Computed values

beta1-Ni₃Si, nickel-site ruthenium (RuNi), 1-in-24 replacement | r2SCAN+rVV10 | density of states within about 0.4 eV of the Fermi level 0.681 states/eV per atom